(100)-oriented tetragonal MnKTe2 surface (I-4m2), film 6.4 angstroms in thickness; DFT (r2SCAN); net magnetic moment μ: 1.00 μ_B/atom
Zn5S2Te3 (I-4m2); vdW-DF2; computed width of the largest electronic gap close to E_F: 0.950 eV; computed E_LUMO − E_HOMO: 0.950 eV
1T-PtSe2 (P-3m1), V substituting for Pt, 1 in 9; r2SCAN+D3(BJ); density of electronic states g(E) within roughly 0.4 eV on either side of the Fermi level: 0.230 states/eV per atom; spin polarization near E_F: 33.17 %; total spin magnetic moment of the cell: 1.909 μB; largest single-site spin moment (m_max): 1.800 μB
tetragonal Al2Zn4Ca (I4/mmm), V_Ca (q = 0) center, 28-site supercell; DFT (r2SCAN); avg. 1NN radial relaxation around the defect (+ outward, − inward): -0.115 Å; displacement d_max of the most displaced host atom: 0.176 Å
(11-20)-oriented rhombohedral RhNaSe2 surface (R-3m), film 7.6 angstroms in thickness; DFT (r2SCAN); computed direct band gap: 0.427 eV
rhombohedral RhIr3Sr2 (R-3m), Na_Sr center, 1 out of 8; DFT (LDA) (remark: doubtful: it includes the strain energy of another functional's geometry); substitution energy: 1.63 eV
(010)-oriented orthorhombic SnZnSc surface (Pnma), film 6.4 angstroms in thickness; r2SCAN+SOC; WF: 4.14 eV
In3GaP4 (I212121), neutral In vacancy (site 2 of 3), 32-atom cell, from the pure elements; hybrid DFT (HSE06) (remark: doubtful: it includes the strain energy of another functional's geometry); formation energy E_f: 5.17 eV
(110)-oriented orthorhombic NiNbTa surface (Fmmm), film 4.2 angstroms in thickness; HSE12s (remark: doubtful: it includes the strain energy of another functional's geometry); E_surf: 2.62 J/m^2
Pt5Ni3Si8 (Pm), neutral Si vacancy (site 7 of 8), 32-atom cell; DFT (PBEsol); density of electronic states g(E) within roughly 0.4 eV on either side of the Fermi level: 0.267 states/eV per atom
Na4AgI5 (R-3m), (11-20) surface, 6.7 Å film; DFT (LDA) (remark: doubtful: it includes the strain energy of another functional's geometry); E_surf: 0.34 J/m^2
Mg7Y3Ru (P63/mmc), La substituting for Y, 1 in 12; r2SCAN+SOC; density of electronic states g(E) within roughly 0.4 eV on either side of the Fermi level: 0.612 states/eV per atom